{"formula": "Gd(IO₃)₃", "sg": "P2₁/c", "xc": "DFT (r2SCAN)", "spin splitting between the valence band edges [eV]": 0.03, "spin splitting between the conduction band edges [eV]": 0.02}
{"formula": "BiF₅", "sg": "I4/m", "xc": "r2SCAN+rVV10", "conduction-band effective mass [m₀]": 0.96}